{"formula": "interstitial phosphorus impurity just beneath the (110) face of molybdenum", "case": "1.8 P atoms/nm², most stable site up to 2.15 Å deep", "xc": "r2SCAN+rVV10 on rescaled rev-vdW-DF2 geometries", "remark": "the same calculation in rev-vdW-DF2 missed its lab check on pure metals; metastable, as a structure with a displaced host atom lies over 1 eV lower", "energy of absorption per P atom from PH3 gas with release of 3/2 H2 gas (negative if exothermic) [eV]": 4.26, "ΔE relative to on-surface P [eV]": 6.80}